Simulation summary

We ran DD-PBE0 on r2SCAN geometries on an extra Au atom in amorphous La2O3 (charge -1, Fermi level at mid-gap, mean over cells' lowest sites) (remark: not checked against measurements; a learned potential made the glass; the glass settled further in some cells) and found that its solution energy (against a free Au atom) is -1.35 eV.

We ran DD-PBE0 on HSE06 geometries on Ag on the Si site (Ag_Si) in β-Si3N4 [P63/m] (charge 0, spin 3/2, about Cs symmetry, nucleus: N with 2 Si at 1.71 Å and 1 Ag at 2.05 Å, 3.07 Å from the atom with the most spin) and found that its isotropic ¹⁴N hyperfine coupling a is 15.6 MHz, its axial ¹⁴N hyperfine coupling b (A∥ = a + 2b) is 6.28 MHz, its quadrupole coupling eQVzz/h of ¹⁴N is 2.69 MHz and its net spin on the atom (in its Voronoi cell) is 0.480 electrons.

We ran RPBE on r2SCAN+rVV10 geometries on an MFM capacitor at V = 0 (film: Pca21 Hf0.5Zr0.5O2 (001), both electrodes: TiN (111) with Ti termination) (8 cation planes thick, ordered alloy, rock-salt TiN strained to fit the film, abrupt single-domain model, polarization counted from cubic fluorite, with 1/6 O removed for each outermost cation at its top interface) (remark: not checked against measurements; a band edge is near the Fermi level in r2SCAN+rVV10, so carriers may spill into the film; electrons in the film probably pin an interface's barrier) and found that its difference between the polarities in the two interfaces' mean electron barrier (polarized up minus down) is -0.06 eV.

We ran optB86b-vdW on a bilayer of PtSSe (S-Pt-Se from the bottom) on GaS in AbbA BaC stacking (sites lettered from the bottom, anions in capitals, strained to a common lattice) (remark: not checked against measurements) and found that its calculated band gap is 1.16 eV.

When a C atom (bonded to 2 F, and to O and Hf of the surface) of intact adsorbed CF2 on amorphous HfO2 surface with OH at an areal density of 6.7 nm⁻² (0.84 nm⁻² coverage) is calculated with HSE06 ΔSCF on r2SCAN+rVV10 geometries (remark: its lab check passed, but had no case like this; one small patch, and a learned potential made the glass; partly dissociated, with a bond stretched by over 18%; at best metastable, as a reacted form is lower; a bond of the surface opens), the core-level C 1s binding energy (from the vacuum level of the adsorbate-free surface, calibrated to one measured line) is 293.29 eV.

We ran r2SCAN+rVV10 + harmonic transition-state theory on rescaled rev-vdW-DF2 geometries and vibrations on inward diffusion of F at the Mo(111) surface (the most weakly bound atom of an adsorbed layer of 5.8 F atoms/nm² (3 per cell), with the others left on the surface, from its most stable site on the surface to that up to 2.15 Å deep) (remark: not checked against measurements; metastable, as a structure with another adatom moved lies lower; a lower route may have been missed) and found that its log10 of the rate constant in s⁻¹ (200 °C) is -50.9, its log10 of the rate constant in s⁻¹ (300 °C) is -39.8 and its log10 of the rate constant in s⁻¹ (400 °C) is -32.1.

We ran PBEsol on the band of the scissor of CH2 bonded to C and N (mixed with the antisymmetric deformation of CH3 bonded to C; one mode per cell) at the reacting site before the step O-Hf(NEtMe)(OH)2* + H2O → O-Hf(OH)3* + HNEtMe (earlier: Hf(NEtMe)4 binds at O-H and loses NEtMe as HNEtMe, then H2O replaces the grafted group's NEtMe with OH, releasing HNEtMe (twice)) on α-cristobalite SiO2(101) slab bearing 4.9 single silanols (≡Si-OH) per square nanometer of surface (1.6 nm² supercell) (remark: not checked against measurements) and found that its infrared intensity (per cell, field normal to the surface) is 0.9 km/mol.

When SiH3N(CH3)2* on Si-terminated CoSi2(111) precovered by CO* at 3.6 nm⁻² (1.12 nm² surface supercell) is calculated with optB88-vdW//rev-vdW-DF2 (remark: the same calculation in rev-vdW-DF2 missed its lab check on clean surfaces), the adsorption energy (negative if bound) is -1.09 eV and the change in adsorption energy from the clean surface (positive if weaker) is -0.06 eV.

We ran rev-vdW-DF2 on outward diffusion of B at the ferromagnetic Ni(111) surface (2.1 B atoms/nm², from its most stable site 2.15 to 4.3 Å deep to that up to 2.15 Å deep) (remark: not checked against measurements) and found that its overall barrier (without zero-point energy) is 1.44 eV, its zero-point correction to the barrier is -0.05 eV and its rate prefactor (300 °C) is 1.1e+13 s⁻¹.

When the reaction O-AlMeCl* + N2O → O-AlCl(OMe)* + N2 (oxidant's insertion; following O-H* + AlMe2Cl → O-AlMeCl* + CH4; the grafted Al is bonded to one O and two OH of the surface) on hydroxylated α-phase Al2O3(0001) at 15.3 bridging OH per nm² (1.37 nm² surface cell) is calculated with r2SCAN+rVV10, the zero-point correction to the activation barrier (from the adsorbed state) is -0.06 eV, the zero-point correction to the transition-state energy (relative to the separated reactants) is -0.04 eV, the zero-point correction to the adsorption energy before reaction is 0.02 eV and the zero-point correction to the reaction energy (from the separated reactants to the separated products) is 0.03 eV.

We ran LAK on r2SCAN geometries on a Ga atom (bonded to 4 O; 3.40 Å from the defect) at an O vacancy holding one H (charge -1; as H on metal; the missing O was bonded to 1 In and 2 Ga; nearest metals Ga at 1.4 Å, Ga at 1.6 Å, In at 2.4 Å, Ga at 2.8 Å and Ga at 3.4 Å) in In-Ga-O in the amorphous phase (In:Ga at. ratio 1:5) (remark: such values missed their lab check; a learned potential made the glass; metals trap two of the electrons, and in HSE06 such forms are almost never as stable as charge +1) and found that its quadrupole coupling C_Q of ⁷¹Ga is 10.5 MHz.

When the Mg-As pair (Mg_C–As_C) in C [Fd-3m] (charge 0, spin 1/2, about C3v symmetry, nucleus: As with 3 C at 1.83 to 1.84 Å and 1 Mg at 2.19 Å, part of the defect and with the most spin) is calculated with PBEsol on HSE06 geometries, the quadrupole coupling eQVzz/h of ⁷⁵As is -85.7 MHz and the net spin on the atom (in its Voronoi cell) is 0.227 electrons.

We ran LC-ωPBE-D3(BJ)/SMD//B3LYP-D4 on aqueous Si-N bond scission in Si(NHSiH3)2F-NHSiH3 (a cluster representing silicon nitride) by H3PO4 in the presence of H3O⁺ (3 additional explicit water molecules, 1 M preassociated etchant, associative pathway) (remark: this method missed its lab check) and found that its Gibbs energy of the reactant complex relative to the separated reactants (25 °C) is 16.2 kJ/mol, its Gibbs energy of the first transition state relative to the separated reactants (Si-O forms, 25 °C) is 27.0 kJ/mol, its Gibbs energy of the intermediate relative to the separated reactants (adduct, 25 °C) is -8.1 kJ/mol and its Gibbs energy of the second transition state relative to the separated reactants (Si-N breaks, 25 °C) is 9.9 kJ/mol.

We ran binary-encounter-Bethe (BEB) theory on G0W0 levels//ωB97X-D3(BJ) on gaseous GeCl3(OH) (name: trichloro(hydroxy)germane) (remark: not checked against measurements) and found that its electron energy at the peak of the ionization cross section is 73 eV.

When a-SiOₓ, x = 1.5, with a single Ir interstitial (charge state +3, EF at midgap, averaged over the lowest-energy site of each cell) is calculated with r2SCAN (remark: not checked against measurements; the glass is a bond-switching model), the solution energy (against bulk Ir) is 6.83 eV and the solution energy (against a free Ir atom) is -0.27 eV.

When a bilayer of GaSe-type Ga2SSe (S-Ga-Ga-Se from the bottom) in AbbA BaaB stacking (sites lettered from the bottom, anions in capitals) is calculated with HSE06-D3(BJ) on r2SCAN+rVV10 geometries (remark: not checked against measurements), the electrostatic potential step (vacuum above minus below) is 417.4 mV.

We ran r2SCAN ΔSCF on r2SCAN+rVV10 geometries on an N atom (in C8H24N4Zr; bonded to 2 C and Zr, and to Si of the surface; one of 2 alike) of reacted Zr(NMe2)4 (split into C4H12F2N2Zr (with F2 from the slab, with no bond to the surface) and 2 × C2H6N (on Si)) on F–Si(100)(2×1) with one Si–F bond per dimer atom (0.85 nm⁻² coverage) (remark: its lab check passed, but had no case like this; other products may be lower) and found that its core-level N 1s binding energy (from the vacuum level of the adsorbate-free surface, calibrated to one measured line) is 404.45 eV.

We ran HSE06 + one-dimensional multiphonon theory on the vacancy-In pair (V_Ga–In_Ga) in wurtzite GaN [P63mc] (total magnetic moment 2 μB for q = -1 and 1 μB for q = -2, metastable configuration at q = -2) (remark: the carrier changes its orbital on the way; from an extrapolated curve; other routes probably dominate; such values missed their lab check badly, and real capture can be far faster) and found that its direct multiphonon capture cross-section at 150 K (hole capture at charge -2) is 6.7e-22 cm², its direct multiphonon capture cross-section at 450 K (hole capture at charge -2) is 7.6e-21 cm², its direct multiphonon capture coefficient at 300 K (hole capture at charge -2) is 1.6e-14 cm³/s and its activation energy of the capture cross-section near 300 K (hole capture at charge -2) is 0.07 eV.

When the reaction NH3 → NH2* + H* (dissociative adsorption) on bare MgO(100) facet (surface cell area 1.41 nm²) is calculated with r2SCAN+rVV10, the zero-point correction to the adsorption energy before reaction is 0.08 eV.

When interstitial Pd (Pd_i) in As2Se3 [C2/m] is calculated with HSE06 (remark: a lower state may be missing; a further charge may be stable; a charge may not be stable; this method missed its lab check), the highest stable charge is 2 e and the lowest stable charge is 0.00 e.

We ran LAK with a full core hole on r2SCAN geometries on an O atom (neighbours Ga at 1.86 Å (which has 4 O), Ga at 1.95 Å (5 O), Ga at 1.97 Å (4 O)) in amorphous In-Ga-Zn oxide (In:Ga:Zn = 2:1:1) (defect-free, quenched sample 7, 1 eV broadening, energy scale calibrated to ZnO's measured peak) (remark: such values missed their lab check; a learned potential made the glass) and found that its onset of the O K-edge absorption (where the cross-section reaches 0.25 Mb) is 532.60 eV, its centroid of the O K-edge absorption (over 528 to 548 eV) is 538.66 eV and its peak energy of the O K-edge absorption (the only peak) is 534.6 eV.

When BHBr2 + SiH4 → BH2Br + SiH3Br (gas-phase ligand exchange) is calculated with ωB97X-D3(BJ), the B-H distance (new bond in the first product) is 1.19 Å, the B-H Mayer bond order (new bond in the first product) is 0.98, the Hirshfeld charge on the B in the first product is 0.15 e, the Si-Br distance (new bond in the second product) is 2.21 Å, the Si-Br Mayer bond order (new bond in the second product) is 1.13 and the Hirshfeld charge on the Si in the second product is 0.31 e.

When an O vacancy near the interface of amorphous Al2O3 on amorphous SiO2 (0.5 Å into the amorphous SiO2 from interface 1) is calculated with r2SCAN (remark: one site in one model; a metastable level in HSE06; the defect moves or rebonds away from this site; the same calculation in HSE06 missed its lab check), the transition level above valence band of amorphous Al2O3 (-1/-2) is 3.43 eV.

When cleavage on the (110) plane of TiSi [Pnma] (FeB-type structure, axes b < c < a, cut between atomic planes 0.47 Å apart, with Ti outermost on both sides) is calculated with r2SCAN, the rigid separation energy (at a rigid opening of 1.05 Å) is 2.527 J/m², the rigid separation energy (at a rigid opening of 1.4 Å) is 3.096 J/m², the rigid separation energy (at a rigid opening of 1.9 Å) is 3.583 J/m², the rigid separation energy (at a rigid opening of 2.6 Å) is 3.948 J/m², the rigid separation energy (at a rigid opening of 3.6 Å) is 4.174 J/m² and the rigid separation energy (rigidly separated, far apart) is 4.276 J/m².